Computed values

Q: What does r2SCAN+D3(BJ) give for cubic Kr in Im-3m (remark: doubtful: two programs disagree under rVV10)?
A: The V/N is 47.5 A^3/atom.